reconstructed amorphous HfO2 with F, recoil ejection of HfF from the surface, HfF kicked collectively along the outward normal, 2 Hf–O + 3 Hf–F bonds to the surface, Hf depth 1.90 Å below the top atom, cell area 1.19 nm², 0 K by DFT (r2SCAN) (remark: a learned potential made the glass) => mean length of its Hf-O bonds to the surface (before the kick) 2.02 Å, mean length of its Hf-F bonds to the surface (before the kick) 2.13 Å, Hf-F bond length within the group (before the kick) 1.90 Å, total Bader charge of the group (before the kick) 2.03 e, Bader charge of the kicked Hf (before the kick) 2.71 e, mean Bader charge of the F bonded to it (before the kick) -0.74 e